According to r2SCAN shifted to the HSE06 gap, Ag2MgSiS4 (I-4) has a direct-transition absorption onset at α = 1 × 10⁴ cm⁻¹ of 3.31 eV, a calculated absorption onset relative to the band gap of 0.38 eV, a direct-transition absorption onset at α = 10 × 10⁴ cm⁻¹ of 4.16 eV, an α at 589 nm (direct transitions only) of 0.00 per μm and a limiting efficiency of a 0.5-micrometre-thick solar cell based on the direct absorption spectrum of 2.1 %. At the r2SCAN shifted to the HSE06 gap level, NaCdF3 (R3c) shows a direct-transition absorption onset at α = 1 × 10⁴ cm⁻¹ of 6.50 eV, a calculated absorption onset relative to the band gap of 0.91 eV, a direct-transition absorption onset at α = 10 × 10⁴ cm⁻¹ of 6.94 eV, an α at 589 nm (direct transitions only) of 0.00 per μm and a limiting efficiency of a 0.5-micrometre-thick solar cell based on the direct absorption spectrum of 0.0 %. At the r2SCAN+U shifted to the HSE06 gap level, ZnCr2SnO6 (R3) shows a direct-transition absorption onset at α = 1 × 10⁴ cm⁻¹ of 4.33 eV, a calculated absorption onset relative to the band gap of 0.36 eV, a direct-transition absorption onset at α = 10 × 10⁴ cm⁻¹ of 4.64 eV, an α at 589 nm (direct transitions only) of 0.00 per μm and a limiting efficiency of a 0.5-micrometre-thick solar cell based on the direct absorption spectrum of 0.0 %. At the r2SCAN+rVV10 shifted to the HSE06 gap level, triclinic C₁₂H₂₄MnN₁₀O₈ (P-1) shows a direct-transition absorption onset at α = 1 × 10⁴ cm⁻¹ of 5.07 eV, a calculated absorption onset relative to the band gap of 1.52 eV, a direct-transition absorption onset at α = 10 × 10⁴ cm⁻¹ of 5.13 eV, an α at 589 nm (direct transitions only) of 0.00 per μm and a limiting efficiency of a 0.5-micrometre-thick solar cell based on the direct absorption spectrum of 0.1 %. At the r2SCAN+rVV10 shifted to the HSE06 gap level, C12H16B2CaO6 (P-1) shows a direct-transition absorption onset at α = 1 × 10⁴ cm⁻¹ of 5.19 eV, a calculated absorption onset relative to the band gap of 0.04 eV, a direct-transition absorption onset at α = 10 × 10⁴ cm⁻¹ of 5.50 eV, an α at 589 nm (direct transitions only) of 0.00 per μm and a limiting efficiency of a 0.5-micrometre-thick solar cell based on the direct absorption spectrum of 0.0 %. According to r2SCAN shifted to the HSE06 gap, tetragonal barium diuranate (BaU₂O₇) (I4₁/amd) has a direct-transition absorption onset at α = 1 × 10⁴ cm⁻¹ of 4.27 eV, a calculated absorption onset relative to the band gap of 0.25 eV, a direct-transition absorption onset at α = 10 × 10⁴ cm⁻¹ of 4.46 eV, an α at 589 nm (direct transitions only) of 0.00 per μm and a limiting efficiency of a 0.5-micrometre-thick solar cell based on the direct absorption spectrum of 0.0 %. At the r2SCAN+rVV10 shifted to the HSE06 gap level, Cs4HI2Br (P2/m) shows a direct-transition absorption onset at α = 1 × 10⁴ cm⁻¹ of 4.40 eV, a calculated absorption onset relative to the band gap of 0.22 eV, a direct-transition absorption onset at α = 10 × 10⁴ cm⁻¹ of 4.59 eV, an α at 589 nm (direct transitions only) of 0.00 per μm and a limiting efficiency of a 0.5-micrometre-thick solar cell based on the direct absorption spectrum of 0.0 %. According to r2SCAN+rVV10 shifted to the HSE06 gap, triclinic ordered SBr₀.₅Cl₀.₅ (P1) has a direct-transition absorption onset at α = 1 × 10⁴ cm⁻¹ of 2.98 eV, a calculated absorption onset relative to the band gap of 0.01 eV, a direct-transition absorption onset at α = 10 × 10⁴ cm⁻¹ of 3.34 eV, an α at 589 nm (direct transitions only) of 0.00 per μm and a limiting efficiency of a 0.5-micrometre-thick solar cell based on the direct absorption spectrum of 4.8 %. According to r2SCAN+rVV10 shifted to the HSE06 gap, monoclinic NH₄C₂HO₄ (P2₁/c) has a direct-transition absorption onset at α = 1 × 10⁴ cm⁻¹ of 5.71 eV, a calculated absorption onset relative to the band gap of 0.90 eV, a direct-transition absorption onset at α = 10 × 10⁴ cm⁻¹ of 6.25 eV, an α at 589 nm (direct transitions only) of 0.00 per μm and a limiting efficiency of a 0.5-micrometre-thick solar cell based on the direct absorption spectrum of 0.0 %. According to r2SCAN+U+rVV10 shifted to the HSE06 gap, monoclinic strontium iron chloride SrFe₂Cl₈ (C2/c) has a direct-transition absorption onset at α = 1 × 10⁴ cm⁻¹ of 3.64 eV, a calculated absorption onset relative to the band gap of 0.04 eV, a direct-transition absorption onset at α = 10 × 10⁴ cm⁻¹ of 3.72 eV, an α at 589 nm (direct transitions only) of 0.00 per μm and a limiting efficiency of a 0.5-micrometre-thick solar cell based on the direct absorption spectrum of 0.8 %. At the r2SCAN+U+rVV10 shifted to the HSE06 gap level, trigonal cesium strontium chromium chloride CsSrCrCl₆ (P312) shows a direct-transition absorption onset at α = 1 × 10⁴ cm⁻¹ of 4.40 eV, a calculated absorption onset relative to the band gap of 0.06 eV, a direct-transition absorption onset at α = 10 × 10⁴ cm⁻¹ of 4.93 eV, an α at 589 nm (direct transitions only) of 0.00 per μm and a limiting efficiency of a 0.5-micrometre-thick solar cell based on the direct absorption spectrum of 0.0 %. According to r2SCAN+U shifted to the HSE06 gap, orthorhombic lead cadmium manganese fluoride PbCdMn₂F₈ (Cmmm) has a direct-transition absorption onset at α = 1 × 10⁴ cm⁻¹ of 4.59 eV, a calculated absorption onset relative to the band gap of 0.27 eV, a direct-transition absorption onset at α = 10 × 10⁴ cm⁻¹ of 5.56 eV, an α at 589 nm (direct transitions only) of 0.00 per μm and a limiting efficiency of a 0.5-micrometre-thick solar cell based on the direct absorption spectrum of 0.0 %. At the r2SCAN+rVV10 shifted to the HSE06 gap level, triclinic C₁₂H₁₂BN₈Tl (P-1) shows a direct-transition absorption onset at α = 1 × 10⁴ cm⁻¹ of 5.26 eV, a calculated absorption onset relative to the band gap of 0.06 eV, a direct-transition absorption onset at α = 10 × 10⁴ cm⁻¹ of 5.37 eV, an α at 589 nm (direct transitions only) of 0.00 per μm and a limiting efficiency of a 0.5-micrometre-thick solar cell based on the direct absorption spectrum of 0.0 %. At the r2SCAN+rVV10 shifted to the HSE06 gap level, rhombohedral Tl₂Hf(BO₃)₂ (R-3m) shows a direct-transition absorption onset at α = 1 × 10⁴ cm⁻¹ of 4.82 eV, a calculated absorption onset relative to the band gap of 0.03 eV, a direct-transition absorption onset at α = 10 × 10⁴ cm⁻¹ of 4.85 eV, an α at 589 nm (direct transitions only) of 0.00 per μm and a limiting efficiency of a 0.5-micrometre-thick solar cell based on the direct absorption spectrum of 0.0 %. At the r2SCAN shifted to the HSE06 gap level, monoclinic In₂O(TeO₃)₂ (C2/c) shows a direct-transition absorption onset at α = 1 × 10⁴ cm⁻¹ of 4.20 eV, a calculated absorption onset relative to the band gap of 0.19 eV, a direct-transition absorption onset at α = 10 × 10⁴ cm⁻¹ of 4.56 eV, an α at 589 nm (direct transitions only) of 0.00 per μm and a limiting efficiency of a 0.5-micrometre-thick solar cell based on the direct absorption spectrum of 0.0 %. At the r2SCAN shifted to the HSE06 gap level, monoclinic CaSe₂O₆ (P2₁/c) shows a direct-transition absorption onset at α = 1 × 10⁴ cm⁻¹ of 5.27 eV, a calculated absorption onset relative to the band gap of 0.21 eV, a direct-transition absorption onset at α = 10 × 10⁴ cm⁻¹ of 5.35 eV, an α at 589 nm (direct transitions only) of 0.00 per μm and a limiting efficiency of a 0.5-micrometre-thick solar cell based on the direct absorption spectrum of 0.0 %. According to r2SCAN shifted to the HSE06 gap, orthorhombic cesium rubidium cadmium hydride CsRbCdH₄ (Cmcm) has a direct-transition absorption onset at α = 1 × 10⁴ cm⁻¹ of 4.44 eV, a calculated absorption onset relative to the band gap of 0.27 eV, a direct-transition absorption onset at α = 10 × 10⁴ cm⁻¹ of 4.81 eV, an α at 589 nm (direct transitions only) of 0.00 per μm and a limiting efficiency of a 0.5-micrometre-thick solar cell based on the direct absorption spectrum of 0.0 %. At the r2SCAN+U shifted to the HSE06 gap level, tetragonal strontium iron niobate (Sr₂FeNbO₆) (P4/mmm) shows a direct-transition absorption onset at α = 1 × 10⁴ cm⁻¹ of 3.64 eV, a calculated absorption onset relative to the band gap of 0.56 eV, a direct-transition absorption onset at α = 10 × 10⁴ cm⁻¹ of 4.12 eV, an α at 589 nm (direct transitions only) of 0.00 per μm and a limiting efficiency of a 0.5-micrometre-thick solar cell based on the direct absorption spectrum of 0.7 %. At the r2SCAN shifted to the HSE06 gap level, trigonal bismuth tin tantalum oxide BiSnTaO₆ (P-31c) shows a direct-transition absorption onset at α = 1 × 10⁴ cm⁻¹ of 4.14 eV, a calculated absorption onset relative to the band gap of 0.87 eV, a direct-transition absorption onset at α = 10 × 10⁴ cm⁻¹ of 4.67 eV, an α at 589 nm (direct transitions only) of 0.00 per μm and a limiting efficiency of a 0.5-micrometre-thick solar cell based on the direct absorption spectrum of 0.9 %. At the r2SCAN shifted to the HSE06 gap level, BiCd4O(BO3)3 (Cm) shows a direct-transition absorption onset at α = 1 × 10⁴ cm⁻¹ of 4.20 eV, a calculated absorption onset relative to the band gap of 0.65 eV, a direct-transition absorption onset at α = 10 × 10⁴ cm⁻¹ of 4.37 eV, an α at 589 nm (direct transitions only) of 0.00 per μm and a limiting efficiency of a 0.5-micrometre-thick solar cell based on the direct absorption spectrum of 0.0 %. At the r2SCAN+rVV10 shifted to the HSE06 gap level, orthorhombic CH₃N₅OZn (Pbcm) shows a direct-transition absorption onset at α = 1 × 10⁴ cm⁻¹ of 5.01 eV, a calculated absorption onset relative to the band gap of 0.12 eV, a direct-transition absorption onset at α = 10 × 10⁴ cm⁻¹ of 5.30 eV, an α at 589 nm (direct transitions only) of 0.00 per μm and a limiting efficiency of a 0.5-micrometre-thick solar cell based on the direct absorption spectrum of 0.0 %. At the r2SCAN shifted to the HSE06 gap level, K5In3F14 (P4/mnc) shows a direct-transition absorption onset at α = 1 × 10⁴ cm⁻¹ of 7.43 eV, a calculated absorption onset relative to the band gap of 0.39 eV, a direct-transition absorption onset at α = 10 × 10⁴ cm⁻¹ of 7.99 eV, an α at 589 nm (direct transitions only) of 0.00 per μm and a limiting efficiency of a 0.5-micrometre-thick solar cell based on the direct absorption spectrum of 0.0 %. According to r2SCAN+U+rVV10 shifted to the HSE06 gap, monoclinic thallium cobalt fluoride Tl₂Co₃F₈ (C2/m) has a direct-transition absorption onset at α = 1 × 10⁴ cm⁻¹ of 4.39 eV, a calculated absorption onset relative to the band gap of 0.19 eV, a direct-transition absorption onset at α = 10 × 10⁴ cm⁻¹ of 5.26 eV, an α at 589 nm (direct transitions only) of 0.00 per μm and a limiting efficiency of a 0.5-micrometre-thick solar cell based on the direct absorption spectrum of 0.0 %. According to r2SCAN shifted to the HSE06 gap, monoclinic K₂Zn(SeO₄)₂·6H₂O (P2₁/c) has a direct-transition absorption onset at α = 1 × 10⁴ cm⁻¹ of 6.92 eV, a calculated absorption onset relative to the band gap of 0.87 eV, a direct-transition absorption onset at α = 10 × 10⁴ cm⁻¹ of 7.39 eV, an α at 589 nm (direct transitions only) of 0.00 per μm and a limiting efficiency of a 0.5-micrometre-thick solar cell based on the direct absorption spectrum of 0.0 %. According to r2SCAN+U+rVV10 shifted to the HSE06 gap, Tutton salt (NH₄)₂Be₂NiF₈·6H₂O has a direct-transition absorption onset at α = 1 × 10⁴ cm⁻¹ of 7.47 eV, a calculated absorption onset relative to the band gap of 0.94 eV, a direct-transition absorption onset at α = 10 × 10⁴ cm⁻¹ of 8.14 eV, an α at 589 nm (direct transitions only) of 0.00 per μm and a limiting efficiency of a 0.5-micrometre-thick solar cell based on the direct absorption spectrum of 0.0 %. According to r2SCAN shifted to the HSE06 gap, tetragonal silver protactinium fluoride Ag₃PaF₈ (I4/mmm) has a direct-transition absorption onset at α = 1 × 10⁴ cm⁻¹ of 4.14 eV, a calculated absorption onset relative to the band gap of 0.04 eV, a direct-transition absorption onset at α = 10 × 10⁴ cm⁻¹ of 4.19 eV, an α at 589 nm (direct transitions only) of 0.00 per μm and a limiting efficiency of a 0.5-micrometre-thick solar cell based on the direct absorption spectrum of 0.0 %. According to r2SCAN shifted to the HSE06 gap, tetragonal magnesium cadmium zinc oxide Mg₂CdZnO₄ (I-42m) has a direct-transition absorption onset at α = 1 × 10⁴ cm⁻¹ of 3.00 eV, a calculated absorption onset relative to the band gap of 0.01 eV, a direct-transition absorption onset at α = 10 × 10⁴ cm⁻¹ of 3.77 eV, an α at 589 nm (direct transitions only) of 0.00 per μm and a limiting efficiency of a 0.5-micrometre-thick solar cell based on the direct absorption spectrum of 4.5 %. At the r2SCAN shifted to the HSE06 gap level, monoclinic K₂LiInMo₃O₁₂ (P2₁) shows a direct-transition absorption onset at α = 1 × 10⁴ cm⁻¹ of 5.38 eV, a calculated absorption onset relative to the band gap of 0.08 eV, a direct-transition absorption onset at α = 10 × 10⁴ cm⁻¹ of 5.67 eV, an α at 589 nm (direct transitions only) of 0.00 per μm and a limiting efficiency of a 0.5-micrometre-thick solar cell based on the direct absorption spectrum of 0.0 %. At the r2SCAN shifted to the HSE06 gap level, monoclinic ordered Na₀.₈Li₀.₂Cl (C2/m) shows a direct-transition absorption onset at α = 1 × 10⁴ cm⁻¹ of 6.70 eV, a calculated absorption onset relative to the band gap of 0.01 eV, a direct-transition absorption onset at α = 10 × 10⁴ cm⁻¹ of 7.31 eV, an α at 589 nm (direct transitions only) of 0.00 per μm and a limiting efficiency of a 0.5-micrometre-thick solar cell based on the direct absorption spectrum of 0.0 %. According to r2SCAN shifted to the HSE06 gap, Cs2LaGdO4 (P-3m1) has a direct-transition absorption onset at α = 1 × 10⁴ cm⁻¹ of 4.47 eV, a calculated absorption onset relative to the band gap of 0.22 eV, a direct-transition absorption onset at α = 10 × 10⁴ cm⁻¹ of 5.33 eV, an α at 589 nm (direct transitions only) of 0.00 per μm and a limiting efficiency of a 0.5-micrometre-thick solar cell based on the direct absorption spectrum of 0.0 %. According to r2SCAN shifted to the HSE06 gap, Ca3Sn2Si4O14 (C2/c) has a direct-transition absorption onset at α = 1 × 10⁴ cm⁻¹ of 4.53 eV, a calculated absorption onset relative to the band gap of 0.18 eV, a direct-transition absorption onset at α = 10 × 10⁴ cm⁻¹ of 4.66 eV, an α at 589 nm (direct transitions only) of 0.00 per μm and a limiting efficiency of a 0.5-micrometre-thick solar cell based on the direct absorption spectrum of 0.0 %. According to r2SCAN+rVV10 shifted to the HSE06 gap, orthorhombic ordered K₀.₅Li₀.₅I (Cmcm) has a direct-transition absorption onset at α = 1 × 10⁴ cm⁻¹ of 5.02 eV, a calculated absorption onset relative to the band gap of 0.13 eV, a direct-transition absorption onset at α = 10 × 10⁴ cm⁻¹ of 5.88 eV, an α at 589 nm (direct transitions only) of 0.00 per μm and a limiting efficiency of a 0.5-micrometre-thick solar cell based on the direct absorption spectrum of 0.0 %.